Simulation summary

Rb<sub>4</sub>HClBr<sub>2</sub> [P2/m, monoclinic] / GGA-PBEsol (remark: without LO-TO splitting) / highest optical phonon frequency at Γ 450 cm-1
ordered CuAl<sub>0.5</sub>Ga<sub>0.5</sub>O<sub>2</sub> [R-3m, rhombohedral] / HSE12s (remark: without LO-TO splitting) / highest optical phonon frequency at Γ 824 cm-1